Computed values

When PbF2 (space group P4_2/mnm) is calculated with HSE06, the net magnetization is 0.00 μ_B/atom. We ran r2SCAN+U on GaIrV2O8 (space group C2/m) and found that its net magnetization is 0.00 μ_B/atom. When Sr2VSbO6 (space group Pna2_1) is calculated with HSE06, the net magnetization is 0.00 μ_B/atom. We ran r2SCAN on rhombohedral Ca3SiO5 (space group R3m) and found that its net magnetization is 0.00 μ_B/atom.